Calculated properties

crystal & case & functional & remark & ¹⁷O QCC (C_Q) [MHz] \\
\hline
a-InGaZnO₄ & O atom (bonded to 1 Ga and 3 Zn; 3.91 Å from the defect) at an O vacancy (charge +2; the missing O was bonded to 2 In and 2 Zn; nearest metals Zn at 2.1 Å, In at 2.3 Å, In at 2.4 Å, Zn at 2.6 Å and Ga at 3.2 Å) & HSE06 on r2SCAN geometries & such values missed their lab check; a learned potential made the glass & -3.22 \\